{"compound": "cubic K2SnBr6", "space_group": "Fm-3m", "method": "HSE06", "electronic part of the relative permittivity (εel)": 3.29, "refractive index (RI)": 1.81, "optical birefringence": 0.000, "reflectance R (hν < Eg)": 0.084, "electronic polarizability αe [Å³ per formula unit]": 29.8}
{"compound": "PaBr4", "space_group": "No. 141", "method": "HSE06", "electronic part of the relative permittivity (εel)": 4.39, "refractive index (RI)": 2.10, "optical birefringence": 0.152, "reflectance R (hν < Eg)": 0.125, "electronic polarizability αe [Å³ per formula unit]": 19.8}
{"compound": "AgAsF6", "space_group": "No. 148", "method": "HSE06", "electronic part of the relative permittivity (εel)": 2.13, "refractive index (RI)": 1.46, "optical birefringence": 0.012, "reflectance R (hν < Eg)": 0.035, "electronic polarizability αe [Å³ per formula unit]": 7.31}
{"compound": "SrCaSi", "space_group": "No. 62", "method": "r²SCAN", "electronic part of the relative permittivity (εel)": 12.2, "ε_ion": 12.4, "refractive index (RI)": 3.49, "optical birefringence": 0.046, "reflectance R (hν < Eg)": 0.307, "electronic polarizability αe [Å³ per formula unit]": 17.1}
{"compound": "Pb2TiO4", "space_group": "No. 62", "method": "HSE06", "electronic part of the relative permittivity (εel)": 4.52, "refractive index (RI)": 2.13, "optical birefringence": 0.099, "reflectance R (hν < Eg)": 0.130, "electronic polarizability αe [Å³ per formula unit]": 16.1}
{"compound": "Ag3WO3F3", "space_group": "No. 146", "method": "HSE06", "electronic part of the relative permittivity (εel)": 3.59, "refractive index (RI)": 1.90, "optical birefringence": 0.162, "reflectance R (hν < Eg)": 0.096, "electronic polarizability αe [Å³ per formula unit]": 15.5}
{"compound": "C2H5N3NaO4PS", "space_group": "P-1", "method": "HSE06", "electronic part of the relative permittivity (εel)": 2.62, "refractive index (RI)": 1.62, "optical birefringence": 0.227, "reflectance R (hν < Eg)": 0.056, "electronic polarizability αe [Å³ per formula unit]": 15.8}
{"compound": "CsPt2Se3", "space_group": "No. 166", "method": "r²SCAN and r²SCAN+rVV10", "electronic part of the relative permittivity (εel)": 8.37, "ε_ion": 1.80, "refractive index (RI)": 2.89, "optical birefringence": 1.139, "reflectance R (hν < Eg)": 0.237, "electronic polarizability αe [Å³ per formula unit]": 28.4}
{"compound": "MoBr3", "space_group": "No. 193", "method": "HSE06", "electronic part of the relative permittivity (εel)": 4.24, "refractive index (RI)": 2.06, "optical birefringence": 0.468, "reflectance R (hν < Eg)": 0.120, "electronic polarizability αe [Å³ per formula unit]": 14.8}
{"compound": "Li2SrSiO4", "space_group": "No. 152", "method": "r²SCAN", "electronic part of the relative permittivity (εel)": 2.83, "ε_ion": 5.00, "refractive index (RI)": 1.68, "optical birefringence": 0.005, "reflectance R (hν < Eg)": 0.065, "electronic polarizability αe [Å³ per formula unit]": 8.15}
{"compound": "AgCd2AlO4", "space_group": "No. 121", "method": "r²SCAN", "electronic part of the relative permittivity (εel)": 4.69, "ε_ion": 8.13, "refractive index (RI)": 2.17, "optical birefringence": 0.018, "reflectance R (hν < Eg)": 0.136, "electronic polarizability αe [Å³ per formula unit]": 15.1}
{"compound": "Ag3Sc(AsO4)2", "space_group": "No. 12", "method": "HSE06", "electronic part of the relative permittivity (εel)": 3.71, "refractive index (RI)": 1.93, "optical birefringence": 0.044, "reflectance R (hν < Eg)": 0.100, "electronic polarizability αe [Å³ per formula unit]": 21.2}
{"compound": "NaErS2", "space_group": "No. 166", "method": "r²SCAN", "electronic part of the relative permittivity (εel)": 4.76, "ε_ion": 7.56, "refractive index (RI)": 2.18, "optical birefringence": 0.264, "reflectance R (hν < Eg)": 0.138, "electronic polarizability αe [Å³ per formula unit]": 11.7}
{"compound": "K2OsBr6", "space_group": "No. 139", "method": "HSE06", "electronic part of the relative permittivity (εel)": 3.94, "refractive index (RI)": 1.99, "optical birefringence": 0.090, "reflectance R (hν < Eg)": 0.109, "electronic polarizability αe [Å³ per formula unit]": 31.7}
{"compound": "AgCu2PdF8", "space_group": "No. 12", "method": "HSE06", "electronic part of the relative permittivity (εel)": 3.99, "refractive index (RI)": 2.00, "optical birefringence": 0.436, "reflectance R (hν < Eg)": 0.111, "electronic polarizability αe [Å³ per formula unit]": 18.4}
{"compound": "CaV2O6", "space_group": "No. 12", "method": "HSE06", "electronic part of the relative permittivity (εel)": 3.50, "refractive index (RI)": 1.87, "optical birefringence": 0.175, "reflectance R (hν < Eg)": 0.092, "electronic polarizability αe [Å³ per formula unit]": 13.8}
{"compound": "LaOS", "space_group": "No. 64", "method": "HSE06", "electronic part of the relative permittivity (εel)": 5.00, "refractive index (RI)": 2.24, "optical birefringence": 0.224, "reflectance R (hν < Eg)": 0.146, "electronic polarizability αe [Å³ per formula unit]": 8.01}
{"compound": "La2MgZnSe5", "space_group": "Cmc21", "method": "r²SCAN", "electronic part of the relative permittivity (εel)": 7.66, "ε_ion": 11.5, "refractive index (RI)": 2.77, "optical birefringence": 0.008, "reflectance R (hν < Eg)": 0.220, "electronic polarizability αe [Å³ per formula unit]": 36.2}
{"compound": "Ba2CuTaO6", "space_group": "No. 225", "method": "HSE06", "electronic part of the relative permittivity (εel)": 7.59, "refractive index (RI)": 2.75, "optical birefringence": 0.000, "reflectance R (hν < Eg)": 0.218, "electronic polarizability αe [Å³ per formula unit]": 21.5}
{"compound": "BaSr2Y6O12", "space_group": "P-6", "method": "r²SCAN", "electronic part of the relative permittivity (εel)": 3.91, "ε_ion": 18.3, "refractive index (RI)": 1.98, "optical birefringence": 0.024, "reflectance R (hν < Eg)": 0.108, "electronic polarizability αe [Å³ per formula unit]": 37.1}
{"compound": "BaPb2IF5", "space_group": "P4/nmm", "method": "r²SCAN", "electronic part of the relative permittivity (εel)": 3.83, "ε_ion": 18.7, "refractive index (RI)": 1.96, "optical birefringence": 0.134, "reflectance R (hν < Eg)": 0.105, "electronic polarizability αe [Å³ per formula unit]": 21.2}
{"compound": "Be(OH)2", "space_group": "P212121", "lab value": "refractive index = 1.544 (behoite (β), mean or single listed index)", "method": "HSE06", "electronic part of the relative permittivity (εel)": 2.36, "refractive index (RI)": 1.53, "optical birefringence": 0.015, "reflectance R (hν < Eg)": 0.045, "electronic polarizability αe [Å³ per formula unit]": 2.70}
{"compound": "SrCr(AsO4)2", "space_group": "No. 12", "method": "r²SCAN+U and HSE06", "remark": "has imaginary modes", "electronic part of the relative permittivity (εel)": 3.77, "refractive index (RI)": 1.94, "optical birefringence": 0.241, "reflectance R (hν < Eg)": 0.102, "electronic polarizability αe [Å³ per formula unit]": 18.2, "highest polar longitudinal optical phonon frequency [cm^-1]": 934}
{"compound": "SrGeO3", "space_group": "P212121", "method": "r²SCAN", "electronic part of the relative permittivity (εel)": 3.04, "ε_ion": 7.05, "refractive index (RI)": 1.74, "optical birefringence": 0.013, "reflectance R (hν < Eg)": 0.073, "electronic polarizability αe [Å³ per formula unit]": 7.24}
{"compound": "BaAg2GeS4", "space_group": "No. 23", "method": "r²SCAN", "electronic part of the relative permittivity (εel)": 5.89, "ε_ion": 5.84, "refractive index (RI)": 2.43, "optical birefringence": 0.188, "reflectance R (hν < Eg)": 0.173, "electronic polarizability αe [Å³ per formula unit]": 28.3}
{"compound": "Ba3BiO3Cl3", "space_group": "No. 62", "method": "r²SCAN and r²SCAN+rVV10", "electronic part of the relative permittivity (εel)": 3.33, "ε_ion": 5.85, "refractive index (RI)": 1.82, "optical birefringence": 0.042, "reflectance R (hν < Eg)": 0.085, "electronic polarizability αe [Å³ per formula unit]": 26.3}
{"compound": "Gd2RuO6", "space_group": "No. 15", "method": "HSE06", "electronic part of the relative permittivity (εel)": 4.80, "refractive index (RI)": 2.19, "optical birefringence": 0.129, "reflectance R (hν < Eg)": 0.139, "electronic polarizability αe [Å³ per formula unit]": 15.8}
{"compound": "SrAgScSe3", "space_group": "No. 11", "method": "HSE06", "electronic part of the relative permittivity (εel)": 6.79, "refractive index (RI)": 2.61, "optical birefringence": 0.199, "reflectance R (hν < Eg)": 0.198, "electronic polarizability αe [Å³ per formula unit]": 23.1}
{"compound": "defect chalcopyrite CdAl2Te4", "method": "r²SCAN and r²SCAN+rVV10", "electronic part of the relative permittivity (εel)": 7.16, "ε_ion": 2.44, "refractive index (RI)": 2.68, "optical birefringence": 0.007, "reflectance R (hν < Eg)": 0.208, "electronic polarizability αe [Å³ per formula unit]": 36.3}
{"compound": "Cu2MgO4", "space_group": "No. 88", "method": "r²SCAN", "electronic part of the relative permittivity (εel)": 9.08, "ε_ion": 6.46, "refractive index (RI)": 3.01, "optical birefringence": 0.705, "reflectance R (hν < Eg)": 0.252, "electronic polarizability αe [Å³ per formula unit]": 11.7}
{"compound": "BaBi2Ta2O9", "space_group": "No. 139", "method": "r²SCAN", "remark": "has imaginary modes", "electronic part of the relative permittivity (εel)": 5.57, "refractive index (RI)": 2.36, "optical birefringence": 0.104, "reflectance R (hν < Eg)": 0.164, "electronic polarizability αe [Å³ per formula unit]": 27.7, "highest polar longitudinal optical phonon frequency [cm^-1]": 791}
{"compound": "MgSn2O3", "space_group": "No. 62", "method": "HSE06", "electronic part of the relative permittivity (εel)": 6.11, "refractive index (RI)": 2.47, "optical birefringence": 0.418, "reflectance R (hν < Eg)": 0.180, "electronic polarizability αe [Å³ per formula unit]": 14.1}